rhombohedral platinum cobalt oxide (PtCoO2) in No. 166, delafossite structure, in shear on (0001) along [0-110], other stresses relaxed; DFT (r2SCAN) (remark: this method missed its lab check; run without spin, though a magnetic state lies lower at the highest stress); ideal shear strength (first maximum of the true stress): 35.5 GPa; theoretical strength as a fraction of the shear modulus (τth/μ): 0.416
HfO2 in Pca21, polar orthorhombic structure, axes b < c < a, in shear on (110) along [001], other stresses relaxed; RPBE (remark: the same calculation in r2SCAN missed its lab check; the functionals may not fail in the same way; the crystal gives way abruptly); ideal shear strength (first maximum of the true stress): 2.59 GPa
tetragonal pentamolybdenum trisilicide (Mo5Si3) in No. 140, W5Si3-type structure, in shear on (110) along [1-11], other stresses relaxed; DFT-PBEsol (remark: the same calculation in r2SCAN missed its lab check); ideal shear strength (first maximum of the true stress): 19.5 GPa
orthorhombic zirconium disilicide (ZrSi2) in No. 63, C49 structure, axes c < a < b, in shear on (010) along [100], other stresses relaxed; DFT-PBEsol (remark: the same calculation in r2SCAN missed its lab check); ideal shear strength (first maximum of the true stress): 15.8 GPa